an unsupported (10-10) nanosheet of 6 cation layers taken from the wurtzite polymorph of AlN (P6_3mc) (dopants in the second cation layer: 1 Ga for Al in a bare 3×2 cell of 92 Å²) was studied in LDA on r2SCAN+rVV10 geometries (remark: the same calculation in r2SCAN+rVV10 missed its lab check), where its E_seg of Ga from mid-film, negative = favorable equals -0.027 eV per Ga.
an M-phase (P21/c) ZrO2 (-111) film with 6 layers of metal ions and vacuum on both sides (2 substitutional Ga (Zr site, second cation layer) and 1 V_O per 44 Å² supercell, clean slab) was studied in PBEsol on r2SCAN+rVV10 geometries (remark: the same calculation in r2SCAN+rVV10 missed its lab check), where its E_seg of Ga from mid-film, negative = favorable equals -0.263 eV per Ga.